Bi14 O36 Se5 (C2, No. 5), n-type conduction; HSE06; Seebeck coefficient S at T = 600 K and doping concentration 1e+18 cm⁻³: -567 μV K⁻¹; Seebeck coefficient S at T = 600 K and doping concentration 1e+19 cm⁻³: -370 μV K⁻¹; Seebeck coefficient S at T = 600 K and doping concentration 1e+20 cm⁻³: -180 μV K⁻¹; Seebeck coefficient S at T = 600 K and doping concentration 1e+21 cm⁻³: -31 μV K⁻¹